Calculated properties

At the HSE level, tetragonal La2O2OsP2Pt in P-4m2 shows a theoretical E_gap of 0.00 eV. According to r²SCAN, Y2Ru2Al in Cmce has a N_4d(E_F) of Y in states/(eV·Y atom) of 0.41, a N_4d(E_F) of Ru in states/(eV·Ru atom) of 0.77 and a N_3p(E_F) of Al in states/(eV·Al atom) of 0.36. According to r²SCAN, ScZrRuCu in P4mm has a Re ε_r at 633 nm wavelength of 2.6 and an optical dielectric constant (imaginary part, 633 nm) of 18. At the r2SCAN+rVV10 level, monoclinic BiIn2PdS6 in P2_1/m (remark: elastically unstable) shows an elastic stiffness C44 of 22.1 GPa, an elastic stiffness C55 of 12.0 GPa, an elastic stiffness C66 of -3.7 GPa, an elastic stiffness C15 of 6.9 GPa, an elastic stiffness C25 of -5.0 GPa and an elastic stiffness C35 of -4.8 GPa. At the r2SCAN+rVV10 level, trigonal Ba2Bi2Ca in P-3m1 shows a convex hull distance ΔE_hull of 112 meV atom⁻¹, a cohesive energy E_c of 3.39 eV per atom, a density of 5.73 g cm⁻³ and a SOC-corrected formation energy of -1.030 eV per atom. At the r2SCAN+U+rVV10 level, monoclinic CaCl5LiMn in C2/c shows a NN Li–Cl separation of 2.29 Å, a NN Mn–Cl separation of 2.35 Å and a NN Ca–Cl separation of 2.66 Å. At the r2SCAN+rVV10 level, GdTmCl6 in C2 shows a valence-band density-of-states effective mass of 1.5 mₑ, a N_v at 300 K of 4.8e+19 cm⁻³, a separation of the two highest valence bands in the VBM spin channel of 0.19 eV and an energy spacing ΔE between the α- and β-spin valence-band tops of 0.13 eV. According to r2SCAN+rVV10 shifted to the HSE06 gap, triclinic C8H16N2O12Se2V2 in P-1 has a photon energy at which the direct absorption coefficient reaches 1 μm⁻¹ of 3.68 eV, a theoretical absorption onset energy minus bandgap of 0.00 eV, a photon energy at which the direct absorption coefficient reaches 10 μm⁻¹ of 3.69 eV, a direct optical absorption coefficient α at λ = 589 nm of 0.00 per μm and a limiting efficiency of a 0.5-micrometre-thick solar cell based on the direct absorption spectrum of 0.5 %.